DFT results

Calculations on aniline adsorbed on Ru(0001), with a quarter layer of O in hcp hollows (2×2) (undissociated, 0.99 molecules/nm²) with r²SCAN+rVV10 yield a shortest bond from adsorbate N to surface Ru of 2.23 Å, a shortest hydrogen bond (N-H···O, from the adsorbate's H to the acceptor) of 2.29 Å, a largest change in C-N bond length on adsorption of 0.041 Å and a largest change in N-H bond length on adsorption of 0.012 Å.